Si–O scission in Si(OH)F2-OH by H2PO4⁻(aq), 3 additional explicit water molecules, 1 M etchant, associative mechanism
functional: B3LYP-D4/C-PCM
remark: this method missed its lab check
Gibbs energy rise at 25 °C (between the two points that set ωB97M-V's barrier): 40.3 kJ/mol

water attack on a Si(OH)3-CH2Si(OH)3 cluster representing SiC or SiCO with Si–C bond rupture in aqueous medium, +3 explicit H2O, pure H2O, associative
functional: B3LYP-D4/C-PCM
remark: this method missed its lab check
Gibbs energy rise at 25 °C (between the two points that set ωB97M-V's barrier): 167.3 kJ/mol